{"compound": "Ti8CN4", "space_group": "P-4m2", "system": "dilute Ag solute", "method": "GGA-PBEsol", "Ti-site substitutional solution enthalpy of Ag [eV]": 2.48, "Ti-site substitutional solution enthalpy of Ag at solute saturation [eV]": 2.48, "relaxation volume of Ag on the Ti site [Å^3]": 3.0}